NaBe$_4$Sb$_3$ in R$\bar{3}$m, No. 166
functional: PET-OMat-S (machine-learned potential)
lowest zone-centre optic mode frequency (negative when imaginary): -38.37 1/cm

CABB (Cs$_2$AgBiBr$_6$) in Fm$\bar{3}$m, No. 225
functional: hybrid DFT (HSE06)
lattice parameter a: 11.41 Å
ρ: 4.745 g/cm^3
average distance from each atom to its closest neighbor: 3.089 Å
shortest center-to-vertex distance in the Bi coordination polyhedron: 2.852 Å
maximum first-shell Bi–neighbour separation r$_{max}$: 2.852 Å
experiment: a = 11.271 Å (double perovskite)

ScGaAlN3 in I4mm
functional: SCAN
computed band gap: 1.23 eV

Mg2Rh in P-3m1
functional: hybrid DFT (HSE06)
remark: doubtful: it includes the strain energy of another functional's geometry
enthalpy of formation: -0.46 eV per atom